Calculated properties

With r²SCAN+rVV10, we obtain for Sr2CuAlO4 (P21/m) a volume of 14 Å³/atom.
With r²SCAN+rVV10, we obtain for Tl2ZnSnTe4 (I-42m) an energy of formation of -0.4 eV/atom.
Calculations on Li9Mg7N8 (F-43m) with r2SCAN yield a density of 2.36 g/cm³, a cohesive energy of 3.38 eV/atom and a states at Fermi level of 0.29 per eV per atom.
Calculations on Cu2O (Fd-3m) with r2SCAN yield a net moment of 0.0 μB/atom.
With r2SCAN, we obtain for Rb2AgF5 (P4/mmm) a density of 3.89 g/cm³, an energy above competing phases of 5 meV/atom and a cohesive energy of 3.25 eV/atom.
Calculations on LuMnO3 (Pnma) with r²SCAN+U+rVV10 yield an energy of formation of -3.0 eV/atom.
Calculations on LiVI3 (R3c) with a test of r²SCAN+rVV10's magnetic order (no splitting calculated) yield a mean altermagnetic splitting in HSE06 of 0.000 eV.
With r²SCAN+D4, we obtain for C2HPN2 (Cm) a computed band gap of 4.3 eV.
With HSE06, we obtain for BiOF (Pnma) a computed least direct gap of 4.65 eV. When BiOF (P4/nmm) is measured, the band gap is 3.4 eV.
Calculations on Cs3LaCl6 (P21/c) with PBE yield an energy of formation of -2.2 eV/atom.
With PBE, we obtain for Mg2ScAlO5 (P63mc) a density of 3.28 g/cm³, an energy above competing phases of 53 meV/atom and a cohesive energy of 5.88 eV/atom.
Calculations on CrReO4 (C2/m) with r²SCAN+U yield a bulk modulus of 247 GPa.